Formula, Symmetry, Functional, Average volume per atom [Å^3/atom]
ordered MgTe0.5S0.5, Cm, r²SCAN+D3(BJ), 27